{"compound": "alpha-quartz SiO2", "space_group": "#154", "system": "pair made of a germanium atom occupying a silicon lattice site and interstitial oxygen, charge -1, spin 1/2, about C1 symmetry, nucleus: O with 2 Si at 1.59 to 1.62 Å, 4.49 Å from the atom with the most spin", "method": "PBEsol on HSE06 geometries", "isotropic ¹⁷O hyperfine coupling a [MHz]": -10.1, "axial ¹⁷O hyperfine coupling b (A∥ = a + 2b) [MHz]": -3.35, "quadrupole coupling eQVzz/h of ¹⁷O [MHz]": -5.56, "net spin on the atom (in its Voronoi cell) [electrons]": 0.020}
{"compound": "ZnO", "system": "platinum atom occupying a zinc lattice site, charge +1, spin 1/2, about Cs symmetry, nucleus: O with 3 Zn at 1.93 to 2.03 Å and 1 Pt at 2.03 Å, 2.03 Å from the atom with the most spin, mean of 2 alike", "method": "PBEsol on HSE06 geometries", "isotropic ¹⁷O hyperfine coupling a [MHz]": -5.59, "axial ¹⁷O hyperfine coupling b (A∥ = a + 2b) [MHz]": -8.23, "quadrupole coupling eQVzz/h of ¹⁷O [MHz]": -3.70, "net spin on the atom (in its Voronoi cell) [electrons]": 0.050}
{"compound": "monoclinic HfO2", "space_group": "P21/c", "system": "Ni on Hf's site, charge -2, spin 1, about C1 symmetry, nucleus: O with 3 Hf at 2.10 to 2.19 Å and 1 Ni at 2.20 Å, 2.2 Å from the atom with the most spin", "method": "PBEsol on HSE06 geometries", "isotropic ¹⁷O hyperfine coupling a [MHz]": -17.5, "axial ¹⁷O hyperfine coupling b (A∥ = a + 2b) [MHz]": -4.04, "quadrupole coupling eQVzz/h of ¹⁷O [MHz]": -1.54, "net spin on the atom (in its Voronoi cell) [electrons]": 0.045}
{"compound": "rutile GeO2", "space_group": "P42/mnm", "system": "N on O's site next to a vacancy of O, charge +2, spin 1/2, about C2v symmetry, nucleus: O with 3 Ge at 1.88 to 1.92 Å, 2.58 Å from the atom with the most spin, mean of 4 alike", "method": "hybrid DFT (HSE06)", "isotropic ¹⁷O hyperfine coupling a [MHz]": -7.27, "axial ¹⁷O hyperfine coupling b (A∥ = a + 2b) [MHz]": -4.85, "quadrupole coupling eQVzz/h of ¹⁷O [MHz]": 7.69, "field-gradient asymmetry η": 0.28, "net spin on the atom (in its Voronoi cell) [electrons]": 0.023, "net s spin on the atom (in its PAW sphere) [electrons]": 0.001}
{"compound": "monoclinic ZrO2", "system": "pair made of a carbon atom occupying an oxygen lattice site and an oxygen vacancy, charge +1, spin 1/2, on the O site with 4 Zr at a mean 2.21 Å and the O site with 3 Zr at a mean 2.09 Å, about C1 symmetry, nucleus: O with 3 Zr at 2.03 to 2.19 Å, 3.05 Å from the atom with the most spin", "method": "DD-PBE0 on HSE06 geometries", "remark": "this charge is never the stable one", "isotropic ¹⁷O hyperfine coupling a [MHz]": -4.38, "axial ¹⁷O hyperfine coupling b (A∥ = a + 2b) [MHz]": -3.90, "quadrupole coupling eQVzz/h of ¹⁷O [MHz]": 0.72, "net spin on the atom (in its Voronoi cell) [electrons]": 0.023}
{"compound": "HfZrO4", "space_group": "#7", "system": "germanium atom occupying a hafnium lattice site, polar orthorhombic phase, Hf and Zr in alternate (001) planes, charge +1, spin 1/2, about C1 symmetry, nucleus: O with 1 Ge at 1.89 Å, 1 Zr at 2.39 Å and 1 Hf at 2.60 Å, with the most spin", "method": "r2SCAN on HSE06 geometries", "remark": "in a test radical the isotropic part was over 25% off the all-electron value", "isotropic ¹⁷O hyperfine coupling a [MHz]": -79.5, "axial ¹⁷O hyperfine coupling b (A∥ = a + 2b) [MHz]": -98.1}
{"compound": "alpha-Al2O3", "system": "pair made of a carbon atom occupying an aluminum lattice site and an oxygen vacancy, charge 0, spin 1/2, about C1 symmetry, nucleus: O with 3 Al at 1.76 to 1.84 Å, 2.75 Å from the atom with the most spin", "method": "DD-PBE0 on HSE06 geometries", "remark": "this charge is never the stable one", "isotropic ¹⁷O hyperfine coupling a [MHz]": -10.1, "axial ¹⁷O hyperfine coupling b (A∥ = a + 2b) [MHz]": -3.13, "quadrupole coupling eQVzz/h of ¹⁷O [MHz]": 3.78, "net spin on the atom (in its Voronoi cell) [electrons]": 0.020}
{"compound": "InGaZnO4", "space_group": "#10", "system": "pair made of a nitrogen atom occupying an oxygen lattice site and an indium vacancy, Ga and Zn ordered in rows, charge 0, spin 1, on the In site with 6 O at a mean 2.19 Å and the O site with 1 Ga and 3 In at a mean 2.15 Å, about C1 symmetry, nucleus: O with 1 Zn at 2.02 Å and 3 In at 2.13 to 2.17 Å, 2.97 Å from the atom with the most spin", "method": "DD-PBE0 on HSE06 geometries", "isotropic ¹⁷O hyperfine coupling a [MHz]": -7.79, "axial ¹⁷O hyperfine coupling b (A∥ = a + 2b) [MHz]": -1.82, "quadrupole coupling eQVzz/h of ¹⁷O [MHz]": 0.81, "net spin on the atom (in its Voronoi cell) [electrons]": 0.031}
{"compound": "bixbyite In2O3", "space_group": "Ia-3", "system": "Ti on In's site next to interstitial O, charge 0, spin 1/2, on the In site with 6 O at a mean 2.19 Å, about C1 symmetry, nucleus: O with 1 Ti at 1.85 Å, 1 O at 2.04 Å and 1 In at 2.15 Å, part of the defect and with the most spin", "method": "r2SCAN on HSE06 geometries", "remark": "this charge is never the stable one; in a test radical the isotropic part was over 25% off the all-electron value", "isotropic ¹⁷O hyperfine coupling a [MHz]": -78.1, "axial ¹⁷O hyperfine coupling b (A∥ = a + 2b) [MHz]": -82.8}
{"compound": "sinoite (Si2N2O)", "system": "pair made of antisite oxygen on the nitrogen sublattice and the hydrogen interstitial, charge -1, spin 1/2, about C1 symmetry, nucleus: O with 2 Si at 1.66 to 1.76 Å, 1.76 Å from the atom with the most spin", "method": "hybrid DFT (HSE06)", "remark": "this charge is never the stable one", "isotropic ¹⁷O hyperfine coupling a [MHz]": -91.0, "axial ¹⁷O hyperfine coupling b (A∥ = a + 2b) [MHz]": -33.2, "quadrupole coupling eQVzz/h of ¹⁷O [MHz]": 3.51, "field-gradient asymmetry η": 0.66, "net spin on the atom (in its Voronoi cell) [electrons]": 0.191, "net s spin on the atom (in its PAW sphere) [electrons]": 0.011}
{"compound": "monoclinic Ga2O3", "system": "pair made of a nitrogen atom occupying an oxygen lattice site and a gallium vacancy, charge +3, spin 1/2, on the Ga site with 4 O at a mean 1.84 Å and the O site with 3 Ga at a mean 1.91 Å, about Cs symmetry, nucleus: O with 1 N at 1.32 Å, 1.32 Å from the atom with the most spin", "method": "PBEsol on HSE06 geometries", "isotropic ¹⁷O hyperfine coupling a [MHz]": -33.6, "axial ¹⁷O hyperfine coupling b (A∥ = a + 2b) [MHz]": -25.9, "quadrupole coupling eQVzz/h of ¹⁷O [MHz]": -13.5, "net spin on the atom (in its Voronoi cell) [electrons]": 0.145}